(110) tetragonal GaFe2Ti3 surface (P4/mmm), thickness t = 8.2 Å | optB88-vdW | electronic DOS in a window of about ±0.2 eV centered on the Fermi energy 0.646 states/eV per atom
(10-10) rhombohedral HfMgAs2 surface (R-3m), thickness t = 4.4 Å | LDA | electronic DOS in a window of about ±0.2 eV centered on the Fermi energy 0.356 states/eV per atom
(100) tetragonal Al2Mo2Ti surface (P4/mbm), thickness t = 6.7 Å | HSE06 | electronic DOS in a window of about ±0.2 eV centered on the Fermi energy 0.481 states/eV per atom
CrIr3 (Pm-3m), (311) surface, 5.7 Å film | PBEsol | electronic DOS in a window of about ±0.2 eV centered on the Fermi energy 1.269 states/eV per atom | spin polarisation of the electronic states near the Fermi level 23.77 % | largest atomic spin magnetic moment 2.502 Bohr magnetons
trigonal Ga2Mn2Se5 (P-3m1), nanosheet, 2-layer stack | MS0 (remark: not the ground state) | electronic DOS in a window of about ±0.2 eV centered on the Fermi energy 0.063 states/eV per atom | largest atomic spin magnetic moment 4.459 Bohr magnetons
bcc chromium | r2SCAN+SOC | electronic DOS in a window of about ±0.2 eV centered on the Fermi energy 0.618 states/eV per atom
Sr2PdAg, (110) film, about 13 Å thick, with Au for the outermost Ag | HSE06 (remark: doubtful) | electronic DOS in a window of about ±0.2 eV centered on the Fermi energy 0.427 states/eV per atom
(100) tetragonal NiPt2Fe surface (I-4m2), thickness t = 5.6 Å | HISS | electronic DOS in a window of about ±0.2 eV centered on the Fermi energy 0.307 states/eV per atom | largest atomic spin magnetic moment 3.597 Bohr magnetons